Computed values

MS0 predicts that K₂OsO₂Cl₄ [I4/mmm, no. 139] has a heat of formation of -1.33 eV atom⁻¹.
hybrid DFT (HSE06) gives the La-Pt-Ga compound La₂PtGa [P4/mmm, no. 123] (remark: doubtful: it includes the strain energy of another functional's geometry) a heat of formation of -0.88 eV atom⁻¹.
hybrid DFT (HSE06) predicts that K2AcLaSe4 [P2/m] has a heat of formation of -2.02 eV atom⁻¹.
rVV10 predicts that In₃Bi₃S₂Se₂Te₅ [Cm, no. 8] has a heat of formation of -0.32 eV atom⁻¹.
DFT (LDA) gives In₄PAs₂Sb [I-4, no. 82] a heat of formation of -0.17 eV atom⁻¹.
hybrid DFT (HSE06) gives Si₅C₃Ge₂ [I-4m2, no. 119] a heat of formation of 0.22 eV atom⁻¹.
DFT-PBEsol predicts that nickel gallium fluoride (NiGaF₆) [R-3, no. 148] (remark: doubtful) has a heat of formation of -2.04 eV atom⁻¹.
SevenNet-0 (machine-learned potential) gives potassium scandium hafnium oxide (KScHf₂O₆) [Imm2, no. 44] a heat of formation of -3.23 eV atom⁻¹.
DFT (LDA) gives the Ir-Sn compound Ir₇Sn [Fm-3m, no. 225] a heat of formation of 0.03 eV atom⁻¹.
SOGGA11 gives lithium cadmium tin telluride (Li₂CdSnTe₄) [I-4, no. 82] a heat of formation of -0.60 eV atom⁻¹.
DFT-PBEsol predicts that Zr₄AsP [Imma, no. 74] has a heat of formation of -1.02 eV atom⁻¹.
DFT (r2SCAN) predicts that In2AlGaSe6 [P1] has a heat of formation of -0.77 eV atom⁻¹.